- 4H-zinc(II) sulfide (space group No. 186), B-for-Zn substitution (site 2 of 2), on 1 of 16 sublattice sites: r2SCAN (remark: doubtful: the moment doesn't fit the electron count, so bands are partly filled on this k-mesh) net spin moment of the cell 0.667 μB, largest spin moment on one atom 0.135 μB
- CaO4Cl2, neutral vacant Ca site (VCa) in a sheet, 28-atom cell: optB88-vdW net spin moment of the cell 2 μB, largest spin moment on one atom 0.106 μB
- Rb4PbBr6 (space group R-3c), Se substituting for Br, 8.33% Se: r2SCAN+rVV10 net spin moment of the cell 1 μB, largest spin moment on one atom 0.404 μB
- MgCd7O8 (space group P3m1, no. 156), Cu dopant on a Cd site (CuCd) (site 1 of 3), 14.3% Cu: PBEsol net spin moment of the cell 1.025 μB, largest spin moment on one atom 0.579 μB
- Ca4IrO6 (space group R-3c), Zr substituting for Ca (6-fold site), 1 in 16: TASK net spin moment of the cell 2 μB, largest spin moment on one atom 0.540 μB
- magnesium acetylide (space group P42/mnm, no. 136), Br dopant on a Mg site (BrMg), 1 in 16: PBEsol net spin moment of the cell 0.998 μB, largest spin moment on one atom 0.348 μB
- Al2SiO5 (space group Pnnm), Cd substituting for Al (5-fold site), 1 in 8: mBEEF net spin moment of the cell 0.999 μB, largest spin moment on one atom 0.211 μB
- tavorite-type FeSO4F (space group C2/c, no. 15), N dopant on an O site (NO) (site 1 of 2), 1 in 16: MGGAC (remark: not the ground state) net spin moment of the cell 18.98 μB, largest spin moment on one atom 4.311 μB
- scandium vanadate (space group P2/c, no. 13), neutral vanadium antisite on the Sc site, 48-atom cell: mBEEF net spin moment of the cell 2 μB, largest spin moment on one atom 1.783 μB
- ilmenite-type zinc metatitanate (space group R-3, no. 148), Pd dopant on a Zn site (PdZn), 1 in 8: mBEEF net spin moment of the cell 2 μB, largest spin moment on one atom 1.335 μB
- Nb2MoCrN4 (space group Pm, no. 6), neutral vacant N site (VN) (next to 3 Mo and 3 Nb), 32-atom cell: HSE06 net spin moment of the cell 1.131 μB, largest spin moment on one atom 2.533 μB
- In6GaAlN8 (space group Cm, no. 8), neutral vacant In site (VIn) (site 2 of 6), 32-atom cell: PBEsol net spin moment of the cell 2.969 μB, largest spin moment on one atom 0.593 μB